With HSE, we obtain for Ga2Sb in P6_3/mmc (-1.2% uniaxial strain along [0001]) (remark: doubtful) an average DOS within approximately ±0.2 eV of the Fermi level of 0.295 states/eV per atom and a strain-induced change in total energy of 1.177 meV atom⁻¹. Calculations on NaCdPSe4 in I-4 with GGA-PBEsol (remark: doubtful: the cell is unstable against strain in DFT) yield a c11 of 26.39 GPa, a c12 of 14.08 GPa, a c13 of 16.65 GPa, a c33 of 21.80 GPa and a c44 of -5.07 GPa.